crystal; space group; theory; E_form [eV/atom]
ZrMoGe₄; F222, #22; SevenNet-l3i5 (machine-learned potential); -0.30